Computed values

PET-OMat-S (machine-learned potential) run on Ni₅Sn (space group Cmmm, No. 65), (001) biaxial strain, ε = +1% finished: strain energy Es = 1.438 meV/atom, mean in-plane normal stress in the tension-positive convention = 1.856 GPa
HSE06 run on TiSn2PtS8 (space group Cm), at 1 GPa finished: computed minimum direct band gap = 1.058 eV
r²SCAN run on Ti₅Ni₃ (space group P4/mmm, No. 123), (001) biaxial strain, ε = -1.2% finished: lattice parameter a = 2.940 Å, lattice constant c = 13.11 Å, mass density = 6.089 g/cm^3, nearest-neighbor distance averaged over all atoms = 2.592 Å, d_min(Ti–first shell) = 2.543 Å, longest Ti–X distance (X = first-shell neighbor) = 3.435 Å
r²SCAN run on Zn₂SSe (space group R3m, No. 160), at 4.5 gigapascals finished: cell volume per atom = 20.0 Å^3/atom